Simulation summary

1. anti-rutile Ti2N: r2SCAN+rVV10 D_calc 4.98 g cm⁻³, signed distance to the hull of all other phases (positive above) -52 meV/atom, cohesive energy (E_coh) 6.38 eV per atom, electronic density of states at the Fermi level N(E_F) 0.45 per eV per atom [expt.: density = 4.91 g/cm³ (X-ray density)]
2. CuNiY in Pmma: r2SCAN meta-GGA D_calc 6.62 g cm⁻³, signed distance to the hull of all other phases (positive above) 23 meV/atom, cohesive energy (E_coh) 4.50 eV per atom, electronic density of states at the Fermi level N(E_F) 0.68 per eV per atom
3. AlPt6Ge in I-42m: r2SCAN meta-GGA D_calc 17.55 g cm⁻³, signed distance to the hull of all other phases (positive above) 10 meV/atom, cohesive energy (E_coh) 5.72 eV per atom, electronic density of states at the Fermi level N(E_F) 0.52 per eV per atom
4. γ-K2CO3: r2SCAN+rVV10 D_calc 2.55 g cm⁻³, signed distance to the hull of all other phases (positive above) -261 meV/atom, cohesive energy (E_coh) 4.97 eV per atom [expt.: density = 2.428 g/cm³ (monoclinic, 292 K)]
5. Zn3MgSe4 in Pmn2_1: r2SCAN+rVV10 D_calc 4.77 g cm⁻³, signed distance to the hull of all other phases (positive above) 18 meV/atom, cohesive energy (E_coh) 3.18 eV per atom
6. MnBi2Te4 in R-3m: vdW-DF-cx D_calc 7.58 g cm⁻³, signed distance to the hull of all other phases (positive above) 35 meV/atom
7. Bi8Y7Ca8SbSe32 in C2/m: HSEsol D_calc 5.58 g cm⁻³, signed distance to the hull of all other phases (positive above) 31 meV/atom
8. ZnTa8 in I4/mmm: r2SCAN+rVV10 D_calc 15.97 g cm⁻³, cohesive energy (E_coh) 7.59 eV per atom, electronic density of states at the Fermi level N(E_F) 0.88 per eV per atom